DFT results

BN [No. 187], (0001) biaxial strain, ε = -1.5%; rev-vdW-DF2; out-of-plane strain ε$_⊥$ for the (0001) orientation -0.084 %